{"formula": "ordered NbW1.5Mo1.5", "sg": "Immm", "xc": "r2SCAN", "first-neighbor distance r(W–Mo) [Å]": 2.74, "W–W nearest-neighbor distance [Å]": 2.74, "Mo–Mo nearest-neighbor distance [Å]": 2.75, "first-neighbor distance r(Nb–Mo) [Å]": 2.78}
{"formula": "Bi2Y3Sb", "sg": "P-3m1", "xc": "r²SCAN+rVV10", "zz component of the Bi electric-field-gradient tensor in its principal axis system [×10²¹ V/m²]": 0.32, "EFG asymmetry parameter η at the Bi site": 0.00, "abs(CQ) for Bi [MHz]": 3.29, "highest nuclear quadrupole resonance frequency of bismuth [MHz]": 0.549, "zz component of the Sb electric-field-gradient tensor in its principal axis system [×10²¹ V/m²]": -0.51, "EFG asymmetry parameter η at the Sb site": 0.00}
{"formula": "AlGaMgGe", "sg": "R3m", "xc": "r2SCAN", "zz component of the Ge electric-field-gradient tensor in its principal axis system [×10²¹ V/m²]": 0.31, "EFG asymmetry parameter η at the Ge site": 0.00, "abs(CQ) for Ge [MHz]": 1.46, "highest nuclear quadrupole resonance frequency of germanium [MHz]": 0.243}
{"formula": "ordered LaNi2Ga0.5Al0.5", "sg": "P-3m1", "xc": "r2SCAN", "electronic density of states at the Fermi level N(EF) [per eV per atom]": 0.71}
{"formula": "Ga2Pd9Te", "sg": "P4/mmm", "xc": "r2SCAN", "free-carrier plasma energy without interband screening [eV]": 2.57, "smallest principal Drude plasma energy ħω_p [eV]": 2.46, "localized surface plasmon resonance quality factor −ε1/ε2 at 633 nm": 0.16, "solar absorptance αs (opaque) [%]": 37, "visible light transmittance of a 10 nm film [%]": 15, "hyperbolic bandwidth [eV]": 0.00}
{"formula": "Au7Sn", "sg": "C2/m", "xc": "r2SCAN", "free-carrier plasma energy without interband screening [eV]": 7.04, "smallest principal Drude plasma energy ħω_p [eV]": 6.69, "localized surface plasmon resonance quality factor −ε1/ε2 at 633 nm": 1.4, "solar absorptance αs (opaque) [%]": 24, "visible light transmittance of a 10 nm film [%]": 34, "hyperbolic bandwidth [eV]": 0.00}
{"formula": "PaAg2Rb2Te4", "sg": "C2/m", "xc": "r²SCAN+rVV10", "zz component of the Rb electric-field-gradient tensor in its principal axis system [×10²¹ V/m²]": -1.39, "EFG asymmetry parameter η at the Rb site": 0.02, "abs(CQ) for Rb [MHz]": 4.49, "highest nuclear quadrupole resonance frequency of rubidium [MHz]": 2.24, "zz component of the Ag electric-field-gradient tensor in its principal axis system [×10²¹ V/m²]": 1.49, "EFG asymmetry parameter η at the Ag site": 0.77}
{"formula": "AuCu2Sc", "sg": "I4/mmm", "xc": "r2SCAN", "DOS at EF with SOC [per eV per atom]": 0.36}
{"formula": "Ga2Cu9Sc", "sg": "R-3m", "xc": "r2SCAN", "ε1 at 633 nm": -13, "ε″(633 nm)": 19}
{"formula": "GaPd4Y5", "sg": "P4/mmm", "xc": "r2SCAN", "(ρλ)_max (worst transport axis) [×10⁻¹⁶ Ω m²]": 18.7}
{"formula": "NiSe2", "sg": "P-3m1", "xc": "r²SCAN+rVV10", "interband imaginary permittivity ε″ at 0.5 eV": 37, "interband imaginary permittivity ε″ at 0.75 eV": 40, "interband imaginary permittivity ε″ at 1 eV": 32, "interband imaginary permittivity ε″ at 1.25 eV": 34, "interband imaginary permittivity ε″ at 1.5 eV": 29, "interband imaginary permittivity ε″ at 2 eV": 23}
{"formula": "ordered Sc2Mg0.5Zn0.5Al", "sg": "R-3m", "xc": "r2SCAN", "hyperbolic bandwidth [eV]": 0.00, "absorptive part ε2 of the interband dielectric function averaged from 800 to 2500 nm": 23}